Within TM, Mo2 S1 Se7 Ti1 W1 (space group P1, No. 1) (middle one of the dopant pairs) (remark: doubtful: it includes the strain energy of another functional's geometry) is found to have a pair interaction energy (negative = attractive) of 0.065 eV.

Within HSE06 hybrid DFT, the (100) surface plane of Cl6 Hg1 Mn1 Rb2 (space group Fm-3m, No. 225) (14.4 Å thick layer) (remark: not the ground state) is found to have a largest single-site spin moment (m_max) of 4.583 μ_B.

The (110) surface plane of Co4 Rh1 Ti5 (space group P4/mmm, No. 123) (8.3 Å thick layer) was studied in GGA-PBEsol, where its mean nearest-neighbour (NN) spacing equals 2.455 Å, its slab thickness d between the centres of the outermost atoms equals 6.509 Å and its minimum distance between any two atoms equals 2.304 Å.

Within SevenNet-l3i5 (machine-learned potential), a phosphorus atom occupying a selenium lattice site (PSe) in Ag1 S1 Se1 Y1 (space group P2_1, No. 4) (site fraction 1/8) is found to have a substitutional energy of 1.6 eV.